DFT results

Task: estimate the r²SCAN result for RbCrSe2O8 (P-3) (spins up-up-down).
Answer: total magnetic moment per atom 0.08 μB/atom

Q: What does GGA-PBEsol give for Mn2Fe3Co2Ni3 (P4/mmm)?
A: The total magnetic moment per atom is 1.02 μB/atom.

Task: estimate the r2SCAN+rVV10 result for CuFeBr2I2 (P1).
Answer: total magnetic moment per atom 0.00 μB/atom

Task: estimate the r²SCAN result for Mn2FeCoC4 (I-4) (-3.6% uniaxial strain along [001], other dimensions held).
Answer: total magnetic moment per atom 0.16 μB/atom

Q: What does GGA-PBEsol give for MnRh5 (Cmmm)?
A: The total magnetic moment per atom is 0.31 μB/atom.

Task: estimate the DFT-LDA result for Ca2CoZnO6 (C2/m) (on the lattice of Ca2IrZnO6).
Answer: total magnetic moment per atom 0.30 μB/atom

Task: estimate the PBEsol+SOC result for Ce2Pt4ZnAl3 (P-4m2).
Answer: total magnetic moment per atom 0.13 μB/atom

Task: estimate the GGA-PBEsol result for Fe3Ni (P2/m) (+2% [100] uniaxial strain).
Answer: total magnetic moment per atom 2.06 μB/atom

Q: What does r²SCAN give for FeSe (P6_3/mmc) (remark: not the ground state; doubtful: it relaxed to a cell whose proportions differ from the given one's by over 8%)?
A: The total magnetic moment per atom is 1.80 μB/atom.

Q: What does HISS give for MnNi7 (P-6m2)?
A: The total magnetic moment per atom is 1.16 μB/atom.

Task: estimate the HISS result for Fe7InN2 (Fm-3m) ((001)-plane biaxial strain: -0.75%).
Answer: total magnetic moment per atom 1.74 μB/atom

Task: estimate the GGA-PBEsol result for MnCu4S5 (I-4) ((001)-plane biaxial strain: +1%) (remark: doubtful: the smearing may have much effect on the result).
Answer: total magnetic moment per atom 0.10 μB/atom

Q: What does HSE give for Nb2TiVO8 (Cmmm)?
A: The total magnetic moment per atom is 0.25 μB/atom.

Q: What does GGA-PBEsol give for Ti3Cu4 (I4/mmm) ((001)-plane biaxial strain: -2.4%)?
A: The total magnetic moment per atom is 0.05 μB/atom.

Task: estimate the mBJ result for H4MnO2Cl2 (C2/m) (-1.5% [001] uniaxial strain) (remark: not the ground state).
Answer: total magnetic moment per atom 0.56 μB/atom

Q: What does GGA-PBEsol give for Cs2VI5Br (I4mm) (remark: doubtful: it relaxed to a cell whose proportions differ from the given one's by over 8%)?
A: The total magnetic moment per atom is 0.11 μB/atom.

Task: estimate the PBEsol+SOC result for Fe3Ni5 (P4/mmm) (at 9 GPa).
Answer: total magnetic moment per atom 1.32 μB/atom

Q: What does DFT-LDA give for TiGaF6 (R-3)?
A: The total magnetic moment per atom is 0.12 μB/atom.

Q: What does HISS give for FeNb2S6 (Cm) (Cm order with 56% unlike pairs)?
A: The total magnetic moment per atom is 0.11 μB/atom.

Task: estimate the r²SCAN result for CoV2Si2 (P4/mbm).
Answer: total magnetic moment per atom 0.35 μB/atom

Task: estimate the r²SCAN result for Ce2FeGe4 (Amm2) (-2% [100] uniaxial strain).
Answer: total magnetic moment per atom 0.37 μB/atom

Q: What does HSE give for VMoFe2As4 (Pm)?
A: The total magnetic moment per atom is 0.85 μB/atom.

Task: estimate the WC result for Mn2AlIn (P4/mmm).
Answer: total magnetic moment per atom 1.37 μB/atom

Task: estimate the r2SCAN+rVV10 result for Ti2VSe6 (C2/m).
Answer: total magnetic moment per atom 0.15 μB/atom